Computed values

Within DFT-PBE, the M-type LuTaO₄ (010) surface (C2/c) (slab thickness = 10.9 Å) is found to have an E_surf of 1.30 J/m^2.

Within DFT-r2SCAN, the ordered In₀.₅Al₀.₅P₀.₅Sb₀.₅ (112̄0) surface (R3m) (slab thickness = 10.5 Å) (remark: doubtful: it includes the strain energy of another functional's geometry) is found to have an E_surf of 0.37 J/m^2.

Measurements on SiO2 (amorphous, fused silica) find a band gap of 9.0 eV (298 K). Within rSCAN, low cristobalite (SiO₂) is found to have a calculated largest spacing between adjacent energy levels near the Fermi level of 6.303 eV and a calculated energy separation between the highest filled and lowest empty states of 6.303 eV.

Within rev-vdW-DF2, Hf₂Ta₂TiSe₁₀ (P3m1) is found to have a N(E) within ~0.4 eV of EF of 0.333 states/eV per atom.

Within DFT-r2SCAN, ordered Mg₀.₂₅Cd₀.₂₅Zn₀.₃₇₅Hg₀.₁₂₅Te (Cm) is found to have a hole effective mass (harmonic mean over directions) of 0.265 m_e and a MgCdHg₂Te₄–MgCdZn₂Te₄ mixing energy (Pmm2 endmembers as reference) of 1.292 meV atom⁻¹.

Within DFT-PBEsol, a neutral titanium-site vacancy (next to 6 N) in Ti₂NbCN₂ (P3m1) (24-atom host supercell, chemical potentials taken from the elemental phases) is found to have a formation enthalpy of 3.91 eV.

Sc₃GaO₆ (R3̄) was studied in DFT-PBEsol, where its mass per unit volume equals 4.300 g/cc, its average nearest-neighbor distance equals 2.026 Å, its cell length a equals 5.251 Å, its lattice constant c equals 14.58 Å, its mean bond length at the Sc site for 6-fold coordination equals 2.127 Å and its mean bond length at the Ga site for 6-fold coordination equals 2.012 Å.

Within DFT (LDA), the (010) surface of Ga4AlAs5 (Cm) (4.0 Å film) is found to have an E_surf of 0.68 J/m^2.

the bcc Fe (110) surface (slab thickness = 10.0 Å) was studied in DFT-PBE, where its average nearest-neighbor distance equals 2.459 Å, its film thickness t from the outermost nuclear positions equals 8.045 Å and its shortest interatomic distance d_min equals 2.459 Å.

A neutral phosphorus-site vacancy (next to 2 Ga and 2 In) in ordered In₀.₂₅Ga₀.₇₅P₀.₅As₀.₅ (Pmm2) (biaxially strained by +1% in the (001) plane (tetragonal {001}), cell of 32 atoms) was studied in DFT-PBEsol (remark: doubtful), where its net spin magnetic moment per cell equals 0.292 Bohr magnetons and its max. atomic spin moment ms equals 0.034 Bohr magnetons.

Within DFT-PBE, Tl2MnGeTe4 (I-42m) is found to have a max. atomic spin moment ms of 4.712 Bohr magnetons.

Within PW91, zinc substituting for indium in InCu₃O₂ (R3̄m) (substitution level 1/4) is found to have a N(E) within ~0.4 eV of EF of 0.170 states/eV per atom.

ordered HfMo₀.₅W₀.₅O₅ (Pm) was studied in PBE+U (remark: doubtful: it includes the strain energy of another functional's geometry), where its HfWO₅–HfMoO₅ mixing energy (Pmc21 endmembers as reference) equals 0.174 meV atom⁻¹.

Within BLYP, InGa₂P₂As (Imm2) is found to have a hole effective mass (harmonic mean over directions) of 0.101 m_e.

Within DFT-r2SCAN, In₃Ga₃Sb₅As (Cm) is found to have a Γ-point frequency of the computational cell's topmost phonon branch of 226.2 1/cm and an InGaSb₂–InGaAs₂ mixing energy (R3m endmembers as reference) of -4.492 meV atom⁻¹.

A two-dimensional (2D) nanosheet of TaAsCl (R3m) (number of layers: 2) was studied in DFT (LDA), where its N(E) within ~0.2 eV of EF equals 0.509 states/eV per atom.

ordered Sn₀.₁Ge₀.₂Si₀.₇ (P1) was studied in MACE-MPA-0 (machine-learned potential), where its volume per atom equals 22.3 Å^3/atom.

the half-Heusler ZrCoBi (110) surface (slab thickness = 8.8 Å) was studied in DFT-PBEsol, where its electron affinity χ equals 3.84 eV.

Mo₂WO₉ (Cmmm) was studied in DFT-r2SCAN, where its volume per atom equals 14.9 Å^3/atom.

Within DFT-r2SCAN, the (110) surface of SnSi3 (C2/m) (7.7 Å film, hydrogen-capped) is found to have a calculated VBM–CBM gap of 1.89 eV.

Selenium substituting for arsenic in CdGePAs (R3m) (substitution level 1/7) was studied in PET-OMat-S (machine-learned potential), where its ΔE_sub equals -1.03 eV.

A neutral selenium-site vacancy (site 3 of 3) in MgZn₅S₃Se₃ (P3m1) (36-site supercell) was studied in DFT-PBEsol, where its mean radial displacement of the defect's first coordination shell (positive outward) equals -0.321 Å and its maximum host-atom displacement equals 0.649 Å.

In experiments on CuInSe2 (I-42d), the formation enthalpy is -200 kJ/mol. Within DFT-PBEsol, chalcopyrite CuInSe₂ (I4̄2d) is found to have an enthalpy of formation of -0.41 eV/atom.

the L10 NiFe (101) surface (slab thickness = 16.5 Å) was studied in DFT-PBEsol, where its calculated VBM–CBM gap equals 0.00 eV.